Calculated properties

HSE06 run on monoclinic Pb3ZrTi2O9 (#8) finished: calculated direct gap Eg,dir = 3.918 eV
HSE06 run on monoclinic KCaSbBr2Cl4 (#5) finished: calculated direct gap Eg,dir = 4.179 eV
HSE06 run on tetragonal AcInOS2 (#129) finished: calculated direct gap Eg,dir = 2.548 eV, hole effective mass (harmonic mean over directions) = 0.665 mₑ
HSE06+D3 run on triclinic C10H15N3S8 (#1) finished: calculated direct gap Eg,dir = 2.639 eV
HSE06+D3(BJ) run on trigonal ordered W0.5Mo0.5AsBr (#156), +2% biaxial strain in the (0001) plane finished: calculated direct gap Eg,dir = 1.442 eV
HSE06+D3 run on monoclinic C7H4Br2O (#4) finished: calculated direct gap Eg,dir = 3.682 eV
HSE12s run on tetragonal Bi2OTe2 (#129), at 2 GPa finished: calculated direct gap Eg,dir = 1.038 eV
r2SCAN run on monoclinic MgHg2S3 (#9), +1.2% uniaxial strain along [010] finished: calculated direct gap Eg,dir = 0.995 eV
HSEsol run on trigonal In5AlP4As2 (#156), +3% biaxial strain in the (11-20) plane, other dimensions held finished: calculated direct gap Eg,dir = 0.470 eV
rev-vdW-DF2 run on In2GaTeSe2 (Cm), -1% uniaxial strain along [100] finished: calculated direct gap Eg,dir = 0.177 eV
r2SCAN run on trigonal Cd5ZnS4Te2 (#156) finished: calculated direct gap Eg,dir = 0.257 eV
r2SCAN0 run on monoclinic MgTiS3 (#15) finished: calculated direct gap Eg,dir = 3.229 eV
WC run on orthorhombic Ca4Zr4O11 (#38) (remark: doubtful: the gap is so narrow that the bands may be crossed or inverted) finished: calculated direct gap Eg,dir = 0.395 eV
CAM-B3LYP run on Al2Te3 (Imm2) finished: calculated direct gap Eg,dir = 4.361 eV; vs expt.: Al2Te3 (hexagonal, P63mc): band gap = 2.3 eV
HSE06 run on tetragonal Be2CuScTe4 (#121), on the lattice of Be2CuGaTe4 finished: calculated direct gap Eg,dir = 2.083 eV, shear modulus (VRH average) = 15.22 GPa, VRH Young's modulus = 42.54 GPa, elastic stiffness constant C11 = 85.12 GPa, elastic stiffness constant C12 = 53.18 GPa, elastic stiffness constant C13 = 64.46 GPa
HSE06 run on rhombohedral K3TeO3F3 (#146), -3% biaxial strain in the (0001) plane finished: calculated direct gap Eg,dir = 4.801 eV, E_strain = 7.364 meV atom⁻¹, avg. in-plane stress (+ = tension) = -2.131 GPa
B1WC run on monoclinic PbTi3O7 (#11) finished: calculated direct gap Eg,dir = 3.605 eV
HISS+SOC run on MgCd2Te3 (C2) finished: calculated direct gap Eg,dir = 1.796 eV, hole effective mass (harmonic mean over directions) = 0.385 mₑ
WC run on triclinic ordered In0.5Ga0.5Te0.5S2.5 (#1) finished: calculated direct gap Eg,dir = 1.792 eV
HSE06 run on orthorhombic CaAu2SiS4 (#23), on the lattice of SrAu2SiS4 finished: calculated direct gap Eg,dir = 2.701 eV
revPBE0 run on triclinic C28H24N2O4S4 (#2), at 1 GPa finished: calculated direct gap Eg,dir = 2.543 eV
PBEsol run on K2PbCl4 (C2/m), +1.6% biaxial strain in the (001) plane finished: calculated direct gap Eg,dir = 3.261 eV
HSE06+D3(BJ) run on triclinic C16H16N2Te4 (#2) finished: calculated direct gap Eg,dir = 1.127 eV
GW (G0W0 from r2SCAN) run on tetragonal Al3PAs2 (#119), on the lattice of Ga3PAs2 finished: calculated direct gap Eg,dir = 2.684 eV